{"compound": "Al1 Ga6 N7", "space_group": "R3m", "system": "N-site Si (SiN) (site 1 of 7), 4.76% Si", "method": "HSE06 hybrid DFT", "remark": "doubtful: the k-mesh, or the interpolation on it, may be too coarse", "net spin magnetic moment per cell [μ_B]": 0.000, "maximum local spin moment [μ_B]": 0.000}
{"compound": "ScGa3Al3N7", "space_group": "Cm", "system": "Zn substituting for Al (site 2 of 3), 1 in 9", "method": "r2SCAN meta-GGA", "net spin magnetic moment per cell [μ_B]": 1, "maximum local spin moment [μ_B]": 0.321}